DFT results

MnSc2Se2S2 in Imma / r²SCAN / density ρ 3.81 g cm⁻³ / decomposition energy (negative if stable) 6 meV atom⁻¹ / crystal binding energy relative to isolated atoms 4.96 eV/atom
Pt5Co3 in Cmmm, #65 / r²SCAN / formation energy per atom -0.13 eV/atom